First-principles data

When a free-standing (001) film of 6 cation layers cut from polar orthorhombic (Pca21) ZrO2 (polar axis c, 1×2 cell, with 2 × (OH⁻ added on the positive face and H⁺ added on the negative face), doped with 1 Ca for Zr and 1 O vacancy per 53 Å² cell, dopants in the middle layers) is calculated with r2SCAN on r2SCAN+rVV10 geometries (remark: not checked against measurements; includes a rearrangement of a face), the solution energy (taking up rock-salt CaO and giving off monoclinic ZrO2) is -0.122 eV per Ca.

When a free-standing (0001) film of 7 cation layers cut from α (corundum, R-3c) Al2O3 (indexed on a 4.8 × 4.8 × 13.0 Å cell, 2×2 cell, bare, doped with 2 Ca for Al and 1 O vacancy per 78 Å² cell, dopants in the middle layers) is calculated with r2SCAN on r2SCAN+rVV10 geometries (remark: not checked against measurements; includes a lasting rearrangement of the host), the solution energy (taking up rock-salt CaO and giving off corundum) is 2.258 eV per Ca and the magnitude of the change on doping in the vacuum-level step is 0.43 eV.